When Al1 Ga2 In1 Sb4 (space group Pmm2) is calculated with DFT-PBE, the formation energy is -0.14 eV/atom.
When TiNb7N8 (space group Pmm2) is calculated with DFT (LDA) (remark: doubtful: it includes the strain energy of another functional's geometry), the formation energy is -1.62 eV/atom.
We ran optB88-vdW on a sheet of Hf3S5Se (space group Cm) (1 layer) (remark: doubtful: it includes the strain energy of another functional's geometry) and found that its formation energy is -1.68 eV/atom.
When Al3 Cu2 (space group C2/m) is calculated with PBE+D3(BJ) (remark: doubtful: it includes the strain energy of another functional's geometry), the formation energy is -0.11 eV/atom.
We ran PET-OMat-S (machine-learned potential) on Au1 Hf1 Ti3 Zn1 (space group Cm) and found that its formation energy is -0.27 eV/atom.
We ran DFT (r2SCAN) on Al3 As2 Ga2 P3 (space group Cm) (remark: doubtful: it includes the strain energy of another functional's geometry) and found that its formation energy is -0.61 eV/atom.
When a sheet of WMoTe3S is calculated with DFT-PBE, the formation energy is -0.30 eV/atom.
We ran PBE+D3(BJ) on an atomically thin sheet of Se4 Sn1 Ti1 (space group P2/m) (1-layer-thick film) and found that its formation energy is -0.58 eV/atom.
We ran DFT-PBEsol on Ba2HfO4 (space group I4/mmm) (remark: doubtful: it includes the strain energy of another functional's geometry) and found that its formation energy is -3.27 eV/atom.
When Bi1 Sb1 Te3 (space group Cm) is calculated with r²SCAN+D3(BJ)-ATM (remark: doubtful: it includes the strain energy of another functional's geometry), the formation energy is -0.19 eV/atom.
We ran PET-OMat-S (machine-learned potential) on Ca1 Se3 Te1 Y2 (space group Pm) and found that its formation energy is -1.82 eV/atom.
When monoclinic GaAlO3 (space group C2/m) is calculated with MACE-MPA-0 (machine-learned potential), the formation energy is -2.57 eV/atom.